First-principles data

The reaction PH3 → PH2* + H* on Ge(100)-(2×1), with one H on each dimer atom (1.28 nm² cell) was studied in r2SCAN+rVV10, where its product-state length of the newly formed P–Ge bond equals 2.35 Å and its product-state length of the newly formed H–Ge bond equals 1.53 Å.
Within r2SCAN+rVV10, the reaction PH3(g) + H* → PH2* + H2(g) (exchange with a surface group; the two bonds swap partners) at a surface Ge atom next to Ge on H-passivated Si(001)-(2×1) (A = 2.36 nm² per surface cell) is found to have a bond distance of the new P-Ge bond in the product state of 2.33 Å.